Simulation summary

When Rb2CdFeCl6 (C2/m) is calculated with r2SCAN+U+rVV10, the ΔH_f is -1.71 eV/atom. We ran r2SCAN + SOC on Cs2TiTe3 (Cmcm) and found that its valence-band spin splitting Δ_v is 0.00 meV, its coefficient α of the SOC-induced valence-band spin splitting is 0.00 eV Å, its spin splitting of the conduction band is 0.00 meV and its spin-splitting coefficient α_CB is 0.00 eV Å. When Sc5O (#15) is calculated with r2SCAN meta-GGA, the volume dependence of the magnetic moment, ∂ln m/∂ln V is 0.22 and the bulk modulus B is 75.3 GPa. We ran r2SCAN meta-GGA on Zr2Nb2Rh (#139) and found that its L* is 82, its CIELAB a* is 1, its b* is 2 and its C* (CIELAB color) is 3.